r2SCAN on r2SCAN+rVV10 geometries run on Ru(0001)-p(2×2)-O (θ = 1/4, hcp sites), S atom (bonded to 3 Ru of the surface) of adsorbed atomic S, coverage 0.99 per nm² finished: Bader charge on S in the ground state = -0.35 e, q_Bader(S) with the core hole (hole charge included) = -0.36 e, Bader electrons gained by the adsorbate upon core-hole creation (overestimates the charge transfer) = 1.01
r2SCAN run on WC (P6̄m2), interstitial sulfur (Sᵢ) diffusion, at rest S takes a site of C and pushes that atom out, at the highest saddle for diffusion within the (001) plane, S next to 3 C and 2 W finished: S Bader charge = -0.59 e, S Bader volume = 10.3 Å³
r2SCAN run on added sulfur atom in amorphous Ti₃₅Al₁₅N₅₀, in one cell, at the most stable site, with nearby atoms Al 2.33, Ti 2.46, Ti 2.50, Ti 2.55, Ti 2.57, Ti 2.69 Å away (remark: a most stable site has a host atom moved to another place, and a lower one may have been missed; a learned potential made the glass) finished: q_Bader(S) = -1.43 e, approximate partial atomic volume of sulfur = 13.7 Å³, ΔM on S incorporation = -2.05 μ_B, largest displacement of any host atom (here N) = 3.29 Å